First-principles data

XeF₂ on hydroxylated monoclinic ZrO₂(1̄11) with 4.5 bridging OH per nm², 0.75 intact molecules per nm²
functional: r2SCAN+rVV10
remark: at best metastable, as a reacted form is lower in r2SCAN+rVV10
shortest F(adsorbate)-Zr(surface) bond length: 2.36 angstrom
largest change in Xe-F bond length on adsorption: 0.078 angstrom